DFT results

TiCo6Ge6 in P6/mmm ([0001] axis strained uniaxially by -2.25%) was studied in HSE, where its computed band gap equals 0.0 eV.

Within r2SCAN+rVV10, LaYbH2O4 in Pm ((100)-plane biaxial strain: -1.6%) (remark: 4f levels left out) is found to have a computed band gap of 4.3 eV.

Within HSE, Sc5Ag4In in P4/mmm ((001)-plane biaxial strain: +2.25%) is found to have a computed band gap of 0.0 eV.

Within HSE, Ni3InSnS2 in R-3m ((0001)-plane biaxial strain: +0.75%) is found to have a computed band gap of 0.0 eV.

Within HSE, Nb2TiMo in P4/mmm is found to have a computed band gap of 0.0 eV.

Within rVV10, Hf5In3 in Cmmm is found to have a computed band gap of 0.0 eV.

Within LDA, NbVInC in P-3m1 is found to have a computed band gap of 0.0 eV.

In2Al2Se3Te in Pm was studied in HSE06+D3(BJ), where its computed band gap equals 1.6 eV.

KHBr2 in I4/mcm (strained +3% in shear between [001] and [100]) was studied in HSE, where its computed band gap equals 5.6 eV.

Within PBEsol+DMFT, Mn2IrCo2PdGa2 in P-4m2 (pressure: 4 GPa) is found to have a computed band gap of 0.0 eV.

Within HSE06+D3, TeAsBr in P2_1/m is found to have a computed band gap of 1.1 eV.

Within HSE06+D3, CF2OS in P21/c (-2.25% biaxial strain in the (010) plane) is found to have a computed band gap of 5.0 eV.

Cd6InSb in I4/mmm (cell parameters taken from Au6InSb) was studied in GGA-PBEsol, where its computed band gap equals 0.0 eV.

Within GGA-PBEsol, MnAl in P4/mmm (-0.75% uniaxial strain along [001]) is found to have a computed band gap of 0.0 eV.

Within MS2, bcc Pb is found to have a computed band gap of 0.0 eV. Experimentally, Pb (Fm-3m) has a band gap of 0 eV (a metal, no gap).

Within PBEsol+U+SOC, LaEu2Al6Ge6 in P-31m is found to have a computed band gap of 0.0 eV.